Calculated properties

With PBEsol, we obtain for Cd6 S1 Se5 in P3m1 an E_form of -0.56 eV per atom.